OH⁻ attack on a Ge(SiH3)3-SiH3 cluster representing SiGe with Ge–Si bond rupture in aqueous medium, with 3 extra water molecules treated explicitly, 1 mol L⁻¹ etchant, direct pathway involving no adduct; ωB97M-V/C-PCM//B3LYP-D4 (remark: this method missed its lab check; in ωB97M-V/SMD it lies below a neighboring minimum, so is no barrier from that side); Gibbs energy of the first transition state relative to the separated reactants (Ge-O forms and Ge-Si breaks, 25 °C): 129.2 kJ/mol
reaction Si(OH)2F-OSiH3 + CH3COOH (aq, Si-O cleavage, SiO2 cluster model), with 3 extra explicit water molecules and 1 M etchant, via an associative route; ωB97M-V/SMD//B3LYP-D4 (remark: this method missed its lab check; in ωB97M-V/SMD it lies below a neighboring minimum, so is no barrier from that side); Gibbs energy of the first transition state relative to the separated reactants (Si-O forms and 2 H transfers, 25 °C): 43.9 kJ/mol; Gibbs energy of the second transition state relative to the separated reactants (H transfer, 25 °C): 68.4 kJ/mol
Si–Ge bond oxidation by peracetic acid in water (SiH2(OH)–Ge(SiH3)3 cluster model of SiGe), 3 extra explicit H2O, [etchant] = 1 M, multistep oxidation pathway; ωB97M-V/SMD//B3LYP-D4 (remark: this method missed its lab check; in ωB97M-V/SMD it lies below a neighboring minimum, so is no barrier from that side); Gibbs energy of the first transition state relative to the separated reactants (Si-O forms and H transfer, 25 °C): 64.0 kJ/mol
the aqueous cleavage of the Si-N bond of SiH-NH at a corner of the cage Si4(NH)6, whose other corners bear H (a cluster model of silicon nitride) by HF with H3O⁺, 3 further explicit waters, etchant at 1 mol/L, its parts already together, associative path; ωB97M-V/C-PCM//B3LYP-D4 (remark: this method missed its lab check; in ωB97M-V/SMD it lies below a neighboring minimum, so is no barrier from that side); Gibbs energy of the first transition state relative to the separated reactants (Si-F forms and 3 H transfers, 25 °C): -27.7 kJ/mol; Gibbs energy of the second transition state relative to the separated reactants (Si-N breaks, 25 °C): -99.7 kJ/mol
the aqueous oxidation of the Si-H bond of Si(GeH3)(SiH3)(OH)-H (a cluster model of SiGe) by H2O2, 3 further explicit waters, etchant at 1 mol/L, multistep oxidation; ωB97M-V/C-PCM//B3LYP-D4 (remark: this method missed its lab check; in ωB97M-V/SMD it lies below a neighboring minimum, so is no barrier from that side); Gibbs energy of the first transition state relative to the separated reactants (Si-O forms and H transfer, 25 °C): 73.3 kJ/mol
the aqueous oxidation of the Si-Si bond of SiH2(OH)-Si(GeH3)3 (a cluster model of SiGe) by H2O2, 3 further explicit waters, etchant at 1 mol/L, multistep oxidation; LC-ωPBE-D3(BJ)/SMD//B3LYP-D4 (remark: this method missed its lab check; in ωB97M-V/SMD it lies below a neighboring minimum, so is no barrier from that side); Gibbs energy of the first transition state relative to the separated reactants (Si-O forms and 2 H transfers, 25 °C): 76.3 kJ/mol; Gibbs energy of the second transition state relative to the separated reactants (2 H transfers, 25 °C): 76.4 kJ/mol
Ge–Sn hydrolysis (cluster: Ge(OH)3-SnH3, model for: GeSn, reagent and solvent: water), 3 additional explicit water molecules, pure water, associative mechanism; LC-ωPBE-D3(BJ)/SMD//B3LYP-D4 (remark: this method missed its lab check; in ωB97M-V/SMD it lies below a neighboring minimum, so is no barrier from that side); Gibbs energy of the first transition state relative to the separated reactants (Ge-O forms and 2 H transfers, 25 °C): 89.8 kJ/mol
H3PO4-assisted attack of water on Si(OH)3-OTi(OH)3 (a cluster representing titanium silicate) that breaks the Si–O bond in aqueous solution, with 3 extra explicit water molecules and 1 M etchant, via an associative route; ωB97M-V/SMD//B3LYP-D4 (remark: this method missed its lab check; in ωB97M-V/SMD it lies below a neighboring minimum, so is no barrier from that side; includes the metal's uptake of water; the metal may hold too few waters; forms with a further bridge, which can be much lower, were left out); Gibbs energy of the first transition state relative to the separated reactants (Si-O forms, 25 °C): 55.4 kJ/mol